TiCoNiGe (space group I-4m2) / r²SCAN / principal component of the electric field gradient at the titanium site: 0.92 ×10²¹ V/m² / Ti quadrupolar asymmetry parameter ηQ: 0.00 / absolute value of the nuclear quadrupole coupling constant of titanium: 5.47 MHz / frequency of the uppermost Ti NQR line: 1.17 MHz / principal component of the electric field gradient at the cobalt site: -1.79 ×10²¹ V/m² / Co quadrupolar asymmetry parameter ηQ: 0.00
Rb2TlNpSe4 (space group P2/m) / r²SCAN+rVV10 / distance between the nearest neptunium and selenium atoms: 2.89 Å / distance between the nearest thallium and selenium atoms: 2.93 Å / distance between the nearest rubidium and selenium atoms: 3.37 Å
ZnF3 (space group R-3c) / r²SCAN / ωp: 1.61 eV / vF,rms: 2.16 ×10⁵ m/s / resistivity–mean free path product (ρλ): 43.7 ×10⁻¹⁶ Ω m² / minimum plasma frequency: 1.54 eV / highest plasma frequency ωp in any direction: 1.74 eV / ρ0λ along the best axis: 38.1 ×10⁻¹⁶ Ω m²
CrPd₁₄In (space group P4/mmm) / r²SCAN / ωp: 4.34 eV / vF,rms: 2.93 ×10⁵ m/s / resistivity–mean free path product (ρλ): 9.27 ×10⁻¹⁶ Ω m² / minimum plasma frequency: 3.98 eV / highest plasma frequency ωp in any direction: 4.51 eV / ρ0λ along the best axis: 8.71 ×10⁻¹⁶ Ω m²
PdAgAu₂ (space group P4/mmm) / r²SCAN / average Bader charge of Pd: 0.06 e / average Bader charge of Ag: 0.23 e / average Bader charge of Au: -0.14 e
C₆H₁₀Cu₂N₂₀ (space group P2₁/c) / r²SCAN+rVV10 / hole effective mass along b: 0.61 m0
V4W2Zn3C3 (space group C2/c) / r²SCAN / distance between the nearest vanadium and carbon atoms: 2.00 Å / distance between the nearest tungsten and carbon atoms: 2.07 Å / distance between the nearest vanadium and zinc atoms: 2.71 Å
K₆PbO₅ (space group I4mm) / r²SCAN shifted to the HSE06 gap / long-wavelength refractive index: 1.82 / electronic contribution to the dielectric constant: 3.31 / optical constant n at 589 nm: 1.89 / Δn (long-wavelength limit): 0.057 / birefringence Δn at 589 nm: 0.072 / Abbe number: 13
RbAcTe₄ (space group P4/nbm) / r²SCAN+rVV10 / principal component of the electric field gradient at the rubidium site: -1.13 ×10²¹ V/m² / Rb quadrupolar asymmetry parameter ηQ: 0.00 / absolute value of the nuclear quadrupole coupling constant of rubidium: 3.66 MHz / frequency of the uppermost Rb NQR line: 1.83 MHz / principal component of the electric field gradient at the actinium site: 2.76 ×10²¹ V/m² / Ac quadrupolar asymmetry parameter ηQ: 0.00
ZrPdZn (space group Cmcm) / r²SCAN / real permittivity ε′ at 633 nm: -3.0 / imaginary dielectric function ε2(633 nm): 17
YIrO₅ (space group C2/c) / r²SCAN / N_4d(EF) of Y in states/(eV·Y atom): 0.18 / N_5d(EF) of Ir in states/(eV·Ir atom): 1.08 / N_2p(EF) of O in states/(eV·O atom): 0.34
ZrNiCu₄ (space group F4̄3m) / r²SCAN / imaginary part of the interband dielectric function at 3 eV: 17 / imaginary part of the interband dielectric function at 5 eV: 6.7